Calculated properties

Q: What does HSE06 give for a nearest-neighbor La_Zr–Ta_Zr pair in m-ZrO2 (charge +1, spin 1/2, about C1 symmetry, nucleus: Zr with 7 O at 2.01 to 2.71 Å, 2.71 Å from the atom with the most spin) (remark: hardly checked against measurements for such a metal; a lower, rearranged state exists; the isotropic part is numerically unsure by about 3 MHz; the isotropic part lacks core polarization)?
A: The ⁹¹Zr isotropic hyperfine coupling constant is 9.15 MHz.